Simulation summary

Compound & Symmetry & measured & Method & B0 [GPa] \\
\hline
Ni3Sn2Sb2 & C2/m & - & DFT (LDA) & 120 \\
ordered Sc₀.₅In₀.₅N & P4/mmm & - & DFT-PBEsol & 194 \\
TaNbTe8 & P422 & - & DFT-PBE & 32 \\
SnSi5 & Imm2 & - & DFT-PBEsol & 82 \\
RuNi₂Cu₂ & C2/m & - & SevenNet-l3i5 (machine-learned potential) & 198 \\
ordered ZnTe₀.₇₅Se₀.₂₅ & P4̄3m & - & PBE+D3(BJ) & 52 \\
Cd₃ZnTeS₃ & R3m & - & Stillinger-Weber (force field) & 62 \\
scandium tantalate & I4̄m2 & - & DFT-PBEsol & 177 \\
MgScB₄ & Immm & - & PET-OMat-S (machine-learned potential) & 164 \\
Ga₃AlAs₃Sb & P3m1 & - & DFT-PBE & 58 \\
TaNbAsP & Imm2 & - & PET-OMAD-S (machine-learned potential) & 180 \\
Ge3Si7 & Imm2 & - & DFT-PBEsol & 87 \\
Bi₄SSeTe₄ & C2/m & - & PET-OMAD-S+D3(BJ) (machine-learned potential) & 44 \\
ordered AuAl₁.₇₅Ga₀.₂₅ & P4̄3m & - & DFT-PBE & 102 \\
ScAlO3 & R3c & ScAlO3 (orthorhombic perovskite, Pnma): bulk modulus 218 GPa (298 K) & DFT-PBE & 178 \\
Cd₃HgTe₃S & Cm & - & Stillinger-Weber (force field) & 46 \\
SnGeSi₂O₈ & C2 & - & rigid-ion Morse (force field) & 5 \\
ordered CdTe₀.₅S₀.₅ & P4̄m2 & - & DFT-PBE & 43 \\
BaZn₂Ga₂ & P4/nmm & - & PET-OMat-S (machine-learned potential) & 43 \\
InAuCuSb & P3m1 & - & PET-OMat-S (machine-learned potential) & 79 \\
FeCo₂Ni₅ & Pm & - & EAM (force field) & 171 \\
CsK₃Ag₂Bi₂ & Pm & - & PET-OMat-S (machine-learned potential) & 14 \\
Si₃GeSn₂ & I4̄m2 & - & DFT-PBEsol & 67 \\
Al₂NP & P3m1 & - & DFT-PBE & 111 \\
rocksalt strontium telluride & - & bulk modulus 40 GPa & PET-OMAD-S (machine-learned potential) & 33 \\
ordered Al₀.₅In₁.₅O₃ & R3 & - & SevenNet-l3i5 (machine-learned potential) & 164 \\
Sb₄SeS₃Te₂ & Pm & - & PET-MAD-S 1.6+D3(BJ) (machine-learned potential) & 23 \\
Cs4SnPb3I12 & I4/m & - & PET-MAD-S 1.6 (machine-learned potential) & 16 \\
RbNa₃Li₄O₄ & Pm & - & SevenNet-0 (machine-learned potential) & 25 \\
In₂GaSe₂S & Cm & - & SevenNet-l3i5+D3(BJ) (machine-learned potential) & 30 \\
Hf₃ZrSi₄S₄ & I4mm & - & DFT-PBE & 129 \\
CuAg₃Br₄ & P4̄3m & - & PET-MAD-S 1.6+D3(BJ) (machine-learned potential) & 38 \\